Crystal & Symmetry & Theory & Result \\
\hline
tetragonal FeNiPt₄Ga₂ & P4/mmm, tetragonal & r²SCAN & mass per unit volume 15.2 g/cc \\
triclinic C₁₄H₁₄BrNO₃ & P1̄, triclinic & HSE06 & computed direct band gap 3.43 eV; computed E_g^SOC 3.38 eV \\
SrPt2ZnGa & I-4m2 & r²SCAN & density of electronic states at ε_F 0.40 per eV per atom \\
LiEuGdS3 & C2/m & r²SCAN & EFG V_zz (Li) -0.12 ×10²¹ V/m²; lithium electric field gradient (EFG) asymmetry parameter 0.40; modulus of the lithium nuclear quadrupole coupling e²Qq/h 0.116 MHz; frequency of the uppermost Li NQR line 0.060 MHz; EFG V_zz (Eu) 5.52 ×10²¹ V/m²; europium electric field gradient (EFG) asymmetry parameter 0.43 \\